We ran transition-state theory on optB88-vdW//r2SCAN+rVV10 on the reaction O-H* + RuO4 → O-RuO3(OH)* at a full inhibitor layer of trimethoxy(phenyl)silane (bound by SiPh(OMe)3 + H* → SiC8H11O2* + CH4O; 2.1 per nm²) on amorphous SiO2 surface bearing 4.1 OH groups per nm² (1.45 nm² slab cell, gas phase at 10 Pa) (remark: not checked against measurements; one patch of a glass that a learned potential made; the product can fall back, so it assumes a further step that takes 1 s; the slab has a lower form; with estimated vibrations) and found that its common logarithm of the net per-site reaction rate in s⁻¹ at 150 °C, competition from other reactions ignored is -20.8, its common logarithm of the net per-site reaction rate in s⁻¹ at 250 °C, competition from other reactions ignored is -19.2 and its common logarithm of the net per-site reaction rate in s⁻¹ at 350 °C, competition from other reactions ignored is -18.0.